crystal  space group  method  modulus of rigidity (G) [GPa]  E-modulus [GPa]  expt.
Ta2Ni9Be  P4/mmm, tetragonal  r²SCAN  107  278  -
CdSb-type ZnAs  -  r²SCAN  44  111  -
Hf2NiGa3  R-3m, rhombohedral  r²SCAN  92  227  -
Ba3Ta4O12  Im-3m, cubic  r²SCAN  121  302  -
Zr5CuBi3  P63/mcm, hexagonal  r2SCAN+rVV10  66  167  -
LiGeSe2  P-1, triclinic  r²SCAN  12  31  -
Y5Ti3N8  R-3m, rhombohedral  r²SCAN  145  352  -
ε-Au3In  -  r²SCAN  19  53  -
Mn2Fe3Ga3  Cm  r²SCAN  46  123  -
Ruddlesden–Popper Ba3Zr2O7  -  r²SCAN  70  179  -
ordered InSb0.125As0.875  F-43m, cubic  r2SCAN+rVV10  27  71  -
RhIr3  I4/mmm, tetragonal  r²SCAN  220  547  -
SnGe7Te8  R3m  r2SCAN+rVV10  27  64  -
Mg2ZnO3  P-3m1, trigonal  r²SCAN  104  261  -
rock-salt CeSb  -  r²SCAN  33  82  -
CaZn2P2  P-3m1  r²SCAN  51  124  -
CaPt4Ga2  I4/mmm, tetragonal  r²SCAN  26  73  -
Zr3IrN  Cmcm, orthorhombic  r²SCAN  81  212  -
Mg2VN3  Cmc21, orthorhombic  r²SCAN  58  153  -
La6In2C  Fm-3m, cubic  r²SCAN  26  65  -
TiTaC2  P4/mmm, tetragonal  r²SCAN  229  550  -
Cs2HfTe3O12  R-3m, rhombohedral  r²SCAN  88  213  -
AlAs  -  r2SCAN+rVV10  45  112  shear modulus = 42.4 GPa, Young's modulus = 116 GPa
Sc3GeN2  P63/mmc, hexagonal  r²SCAN  109  263  -
ordered Sr0.5Ca0.5Al2  Imm2, orthorhombic  r²SCAN  36  87  -
La2CrO6  C2/c, monoclinic  r2SCAN+rVV10  39  106  -